DFT results

PBE run on B1 niobium carbide, (001) slab, 4.5 Å film finished: surface energy σ = 1.5 J m-2; vs experiment: NbC (Fm-3m): mean surface energy = 2.35 J/m²
r²SCAN run on ordered In0.25Al0.75N (space group Cm, No. 8), (010) slab, 8.0 Å film (remark: doubtful: it includes the strain energy of another functional's geometry) finished: surface energy σ = 2.0 J m-2
rSCAN run on half-Heusler TiPtGe (space group F-43m), (110) surface, 12.5 Å film (remark: doubtful: it includes the strain energy of another functional's geometry) finished: surface energy σ = 2.1 J m-2
PBE run on Cu (space group Fm-3m), (110) surface, 5.0 Å film (remark: doubtful: it includes the strain energy of another functional's geometry) finished: surface energy σ = 1.5 J m-2; vs experiment: Cu (Fm-3m): mean surface energy = 1.73 J/m²
SevenNet-l3i5 (machine-learned potential) run on rutile-type vanadium(II) fluoride, (001) slab, 8.2 Å film finished: surface energy σ = 1.0 J m-2
SevenNet-0 (machine-learned potential) run on WMo3 (space group Cmmm), (010) surface, 11.1 Å film finished: surface energy σ = 2.7 J m-2
PBE run on titanium platinum silicide (TiPtSi2) (space group Pmc21, No. 26), (010) slab, 9.4 Å film finished: surface energy σ = 1.3 J m-2
PET-MAD-S 1.6 (machine-learned potential) run on ordered W0.5Mo0.5Si2 (space group C2/m, No. 12), (110) slab, 5.9 Å film finished: surface energy σ = 2.4 J m-2
PBE run on TaW intermetallic (space group Cmmm, No. 65), (100) slab, 6.4 Å film (remark: doubtful: it includes the strain energy of another functional's geometry) finished: surface energy σ = 3.6 J m-2
PBE run on iron palladium silicide (FePdSi2) (space group P21, No. 4), (001) slab, 9.3 Å film (remark: doubtful) finished: surface energy σ = 1.5 J m-2
PBEsol run on cotunnite-type CaH2 (space group Pnma), (010) surface, 7.1 Å film (remark: doubtful: it includes the strain energy of another functional's geometry) finished: surface energy σ = 0.7 J m-2
PBEsol run on ordered PbSe0.5Te0.5 (space group R-3m, No. 166), (11-20) slab, 4.4 Å film finished: surface energy σ = 0.3 J m-2